crystal; symmetry; system; method; defect formation energy [eV]
K4H3F; I4/mmm, #139; v_F^{0}, 32 atoms per supercell, pure elements as reference; PBEsol; 6.06